Computed values

r2SCAN+rVV10 run on an adatom of Al on free-standing monolayer 1T-PtSe2 (remark: the same atoms are lower as another defect; such values missed their lab check) finished: charge-state transition level (+1/+2) referenced to the VBM = -0.54 eV, charge-state transition level (+1/+2) under the CBM = 2.11 eV, charge-state transition energy E(+2/+1) on the absolute vacuum scale = -6.49 eV
DD-RSH-CAM run on α-Si₃N₄, H_N, Wyckoff 2a site, 3-fold coordinated by Si, mean neighbour distance 1.73 Å finished: shortest H–Si separation, defect charge -2 = 1.52 Å, off-center displacement of H (charge state -2) = 1.15 Å, shortest H–Si separation, defect charge -4 = 1.50 Å, off-center displacement of H (charge state -4) = 1.44 Å
rev-vdW-DF2 run on reaction TiI4* + SiI3* → TiI3* + SiI4* on Si-terminated C49-TiSi2(021) (axes a < c < b) (remark: close to its periodic image, so may depend on the cell's size; further bonds break past the saddle) finished: r(Ti···I) of the scissile bond in the transition structure = 3.04 Å, I-Si bond length in the transition state (forming bond) = 3.75 Å, ν‡ (magnitude of the imaginary frequency, fixed slab) = 14 1/cm, net atomic Bader charges summed over the adsorbate in the transition state = -0.73 e, zero-point vibrational energy correction to the forward reaction barrier = 0.00 eV
PBEsol on rescaled r2SCAN geometries run on AlRu (Pm-3m, #221), interstitial O-O pair, CsCl prototype, 108 atoms in the defect-free supercell (remark: not checked against measurements; the interaction reaches far, so further shells and periodic images may matter) finished: binding energy of the lowest-energy configuration found (positive = attractive) = -0.219 eV
r2SCAN+rVV10 run on hydrogenated amorphous silicon carbonitride (SiCN:H) with 39% H (modelled as Si36N22C28H54), reaction Si-C + H2 → Si-H + H-C of one molecule with one Si-C bond, at one 1.92 Å bond picked as typical, with the attacked Si bonded to 2 N and 2 C, and the leaving C to 4 Si at angles of 98°, 106° and 108° to the bond, at the transition state (remark: the glass is a bond-switching model; other bonds change too) finished: Bader charge on the attacked Si atom = 2.89 e, Bader effective charge of the departing C atom = -2.38 e, QTAIM charge of the molecule's attacking H atom = -0.47 e, transferred-H Bader charge = 0.04 e
r2SCAN + a Boltzmann size-effect model run on Al₃Ru₂ (I4/mmm, #139), Fuchs–Sondheimer p = 0, no grain-boundary scattering, averaged over orientations (remark: not checked against measurements; its bulk resistivity comes from a calculation that missed its lab check) finished: ρ_film (5 nm, 295 K) = 31.1 uOhm cm, ρ_film (10 nm, 295 K) = 21.9 uOhm cm, ρ_film (20 nm, 295 K) = 16.7 uOhm cm, ρ_film (50 nm, 295 K) = 13.4 uOhm cm
ωB97M-V//r2SCAN+rVV10 run on amorphous SiO₂ surface bearing 4.1 OH groups per nm², reaction O-H* + SiCl4 → O-SiCl3* + HCl, 1.45 nm² surface unit cell (remark: r2SCAN+rVV10 missed its lab check on barriers; one patch of a glass that a learned potential made; the slab has a lower form) finished: ΔE‡ relative to the separated reactants = 0.55 eV
rev-vdW-DF2//r2SCAN+rVV10 run on MgCp2 adsorbed on bare rutile TiO2(110), coverage 0.87 × 10¹⁴ cm⁻², molecular state (remark: not checked against measurements; partly dissociated, with a bond stretched by over 18%; depends on the slab's thickness) finished: adsorption energy E_ads (negative = exothermic) = -1.54 eV